{"formula": "clean tantalum (110) surface", "case": "ordered monolayer of the carboxylic acid C12H25NO2 (R-COOH → RCOO* + ½ H2, R = 11-aminoundecyl), packing density 5.21 molecules/nm², 2 per supercell", "xc": "BEEF-vdW on rev-vdW-DF2 geometries", "remark": "this kind of calculation missed its lab check; such changes were mostly too negative; a carboxylate has bent over, and binds through its carbon too", "WF shift vs. uncoated substrate [eV]": -1.43}
{"formula": "clean platinum (111) surface", "case": "ordered monolayer of the carboxylic acid C12H25NO2 (R-COOH → RCOO* + ½ H2, R = 11-aminoundecyl), packing density 5 molecules/nm², 1 per supercell", "xc": "BEEF-vdW on rev-vdW-DF2 geometries", "remark": "this kind of calculation missed its lab check; such changes were mostly too negative", "WF shift vs. uncoated substrate [eV]": -2.10}
{"formula": "bare Ir(111)", "case": "ordered monolayer of the phosphonic acid C18H39O3P (R-PO(OH)2 → RPO3* + H2, R = octadecyl), 4.49 molecules per nm², 2 per cell", "xc": "rev-vdW-DF2", "remark": "this kind of calculation missed its lab check; such changes were mostly too negative", "WF shift vs. uncoated substrate [eV]": -1.83}
{"formula": "bare MgO(100)", "case": "ordered monolayer of the thiol C4H10S (R-SH → RS* + H*, R = butyl, H* on a surface anion), 3.25 molecules per nm², 2 per cell", "xc": "BEEF-vdW on rev-vdW-DF2 geometries", "remark": "this kind of calculation missed its lab check; such changes were mostly too negative; protons moved, so the layer isn't quite the equation's product", "work function shift ΔΦ on coating (vacuum-level step, excluding band bending) [eV]": 0.61}
{"formula": "clean nickel (111) surface", "case": "ordered monolayer of the phosphonic acid C6H7O3P (R-PO(OH)2 → RPO3H* + ½ H2, R = phenyl), packing density 3.21 molecules/nm², 1 per supercell", "xc": "rev-vdW-DF2", "remark": "this kind of calculation missed its lab check; such changes were mostly too negative", "WF shift vs. uncoated substrate [eV]": -1.62}
{"formula": "hydroxylated monoclinic-phase ZrO2 (-111), bridging OH density 4.5 per nm²", "case": "ordered monolayer of the aminosilane C10H17NSi (O-H* + R-SiMe2(NMe2) → O-SiMe2R* + HNMe2, R = phenyl), packing density 2.25 molecules/nm², 1 per supercell", "xc": "r2SCAN+rVV10 on rev-vdW-DF2 geometries", "remark": "this kind of calculation missed its lab check; such changes were mostly too negative", "work function shift ΔΦ on coating (vacuum-level step, excluding band bending) [eV]": -0.46}
{"formula": "bare W2N(001) crystallizing in the tetragonal β-Mo2N type", "case": "ordered monolayer of the thiol C8H18S (R-SH → RS* + ½ H2, R = octyl), packing density 3.64 molecules/nm², 2 per supercell", "xc": "rev-vdW-DF2", "remark": "this kind of calculation missed its lab check; such changes were mostly too negative", "WF shift vs. uncoated substrate [eV]": -0.87}
{"formula": "unpassivated (110) face of rutile-structured SnO2", "case": "ordered monolayer of the phosphonic acid C11H25O3P (R-PO(OH)2 → RPO3H* + H*, R = undecyl, H* on a surface anion), packing density 2.33 molecules/nm², 1 per supercell", "xc": "BEEF-vdW on rev-vdW-DF2 geometries", "remark": "this kind of calculation missed its lab check; sensitive to the slab's thickness; such changes were mostly too negative; protons moved, so the layer isn't quite the equation's product", "work function shift ΔΦ on coating (vacuum-level step, excluding band bending) [eV]": -1.12}
{"formula": "clean copper (100) surface", "case": "ordered monolayer of the carboxylic acid C13H10O2 (R-COOH → RCOO* + ½ H2, R = biphenyl-4-yl), packing density 3.94 molecules/nm², 2 per supercell", "xc": "r2SCAN+rVV10 on rev-vdW-DF2 geometries", "remark": "this kind of calculation missed its lab check; such changes were mostly too negative", "WF shift vs. uncoated substrate [eV]": -1.48}
{"formula": "pristine GaN(10-10)", "case": "ordered monolayer of the sulfonic acid C8H18O3S (R-SO3H → RSO3* + H*, R = octyl, H* on a surface anion), packing density 2.43 molecules/nm², 2 per supercell", "xc": "rev-vdW-DF2", "remark": "this kind of calculation missed its lab check; such changes were mostly too negative", "work function shift ΔΦ on coating (vacuum-level step, excluding band bending) [eV]": -0.11}
{"formula": "hydroxylated wurtzite ZnO(0001), with 5.6 bridging OH per nm²", "case": "ordered monolayer of the aminosilane C16H37NSi (O-H* + R-SiMe2(NMe2) → O-SiMe2R* + HNMe2, R = dodecyl), packing density 2.77 molecules/nm², 1 per supercell", "xc": "BEEF-vdW on rev-vdW-DF2 geometries", "remark": "this kind of calculation missed its lab check; the polar slab has an unscreened field; such changes were mostly too negative", "work function shift ΔΦ on coating (vacuum-level step, excluding band bending) [eV]": 0.80}
{"formula": "clean silver (111) surface", "case": "ordered monolayer of the carboxylic acid C12H24O2 (R-COOH → RCOO* + ½ H2, R = undecyl), packing density 3.97 molecules/nm², 2 per supercell", "xc": "BEEF-vdW on rev-vdW-DF2 geometries", "remark": "this kind of calculation missed its lab check; such changes were mostly too negative", "WF shift vs. uncoated substrate [eV]": 0.12}
{"formula": "bare tetragonal SrTiO3(001), SrO-ended", "case": "ordered monolayer of the sulfonic acid C12H26O3S (R-SO3H → RSO3* + H*, R = dodecyl, H* on a surface anion), packing density 4.95 molecules/nm², 3 per supercell", "xc": "rev-vdW-DF2", "remark": "this kind of calculation missed its lab check; such changes were mostly too negative", "work function shift ΔΦ on coating (vacuum-level step, excluding band bending) [eV]": 1.99}
{"formula": "pristine RuO2(110)", "case": "ordered monolayer of the thiol C6H6S (R-SH → RS* + H*, R = phenyl, H* on a surface anion), packing density 3.4 molecules/nm², 2 per supercell", "xc": "BEEF-vdW on rev-vdW-DF2 geometries", "remark": "this kind of calculation missed its lab check; r2SCAN+rVV10's magnetism here may be an artefact; such changes were mostly too negative; without spin, though the layer may be magnetic", "WF shift vs. uncoated substrate [eV]": -1.18}
{"formula": "bare hexagonal La2O3(0001)", "case": "ordered monolayer of the sulfonic acid C12H26O3S (R-SO3H → RSO3* + H*, R = dodecyl, H* on a surface anion), 2.99 molecules per nm², 2 per cell", "xc": "rev-vdW-DF2", "remark": "this kind of calculation missed its lab check; such changes were mostly too negative; includes a rearrangement of the surface", "work function shift ΔΦ on coating (vacuum-level step, excluding band bending) [eV]": -0.68}
{"formula": "pristine TiN(100)", "case": "ordered monolayer of the thiol C12H23F3S (R-SH → RS* + ½ H2, R = 12,12,12-trifluorododecyl), packing density 3.2 molecules/nm², 2 per supercell", "xc": "BEEF-vdW on rev-vdW-DF2 geometries", "remark": "this kind of calculation missed its lab check; such changes were mostly too negative", "WF shift vs. uncoated substrate [eV]": 2.15}
{"formula": "bare CoSi2(111), ending in a Si-Co-Si trilayer", "case": "ordered monolayer of the amine C8H19N (R-NH2 → RNH2*, R = octyl), 4.1 molecules per nm², 2 per cell", "xc": "r2SCAN+rVV10 on rev-vdW-DF2 geometries", "remark": "this kind of calculation missed its lab check; such changes were mostly too negative; not every molecule is bonded to the surface", "WF shift vs. uncoated substrate [eV]": -2.53}
{"formula": "4H-SiC(0001), with one OH on each top Si atom", "case": "ordered monolayer of the aminosilane C10H17NSi (O-H* + R-SiMe2(NMe2) → O-SiMe2R* + HNMe2, R = phenyl), packing density 2.44 molecules/nm², 1 per supercell", "xc": "r2SCAN+rVV10 on rev-vdW-DF2 geometries", "remark": "this kind of calculation missed its lab check; on the hexagonally stacked one of this polytype's two terraces; such changes were mostly too negative; the uncoated slab has two close forms, which differ in work function", "work function shift ΔΦ on coating (vacuum-level step, excluding band bending) [eV]": -0.17}
{"formula": "pristine ZrN(100)", "case": "ordered monolayer of the carboxylic acid C19H38O2 (R-COOH → RCOO* + ½ H2, R = octadecyl), packing density 3.18 molecules/nm², 1 per supercell", "xc": "rev-vdW-DF2", "remark": "this kind of calculation missed its lab check; such changes were mostly too negative", "WF shift vs. uncoated substrate [eV]": 0.16}
{"formula": "bare NiAl(110)", "case": "ordered monolayer of the phosphonic acid C11H25O4P (R-PO(OH)2 → RPO3H* + ½ H2, R = 11-hydroxyundecyl), 3.46 molecules per nm², 2 per cell", "xc": "r2SCAN+rVV10 on rev-vdW-DF2 geometries", "remark": "this kind of calculation missed its lab check; such changes were mostly too negative", "WF shift vs. uncoated substrate [eV]": -1.32}
{"formula": "Ge(111) with a full monolayer of atomic H in atop positions", "case": "ordered monolayer of the alkene C6H12 (Ge-H* + R-CH=CH2 → Ge-CH2CH2R*, R = butyl), packing density 4.81 molecules/nm², 2 per supercell", "xc": "r2SCAN+rVV10 on rev-vdW-DF2 geometries", "remark": "this kind of calculation missed its lab check; such changes were mostly too negative", "work function shift ΔΦ on coating (vacuum-level step, excluding band bending) [eV]": -0.87}
{"formula": "bare Al(111)", "case": "ordered monolayer of the thiol C2H6S (R-SH → RS* + ½ H2, R = ethyl), 3.63 molecules per nm², 1 per cell", "xc": "optB88-vdW on rev-vdW-DF2 geometries", "remark": "this kind of calculation missed its lab check; such changes were mostly too negative; noisy by about 0.05 eV; a thicker slab binds a little more weakly", "WF shift vs. uncoated substrate [eV]": -0.82}
{"formula": "pristine RuAl(110)", "case": "ordered monolayer of the phosphonic acid C6H2F5O3P (R-PO(OH)2 → RPO3H* + ½ H2, R = pentafluorophenyl), packing density 3.19 molecules/nm², 2 per supercell", "xc": "rev-vdW-DF2", "remark": "this kind of calculation missed its lab check; r2SCAN+rVV10's magnetism here may be an artefact; such changes were mostly too negative", "WF shift vs. uncoated substrate [eV]": -0.33}
{"formula": "bare AlN(10-10)", "case": "ordered monolayer of the carboxylic acid C12H24O3 (R-COOH → RCOO* + H*, R = 11-hydroxyundecyl, H* on a surface anion), 3.24 molecules per nm², 1 per cell", "xc": "optB88-vdW on rev-vdW-DF2 geometries", "remark": "this kind of calculation missed its lab check; such changes were mostly too negative", "work function shift ΔΦ on coating (vacuum-level step, excluding band bending) [eV]": -1.29}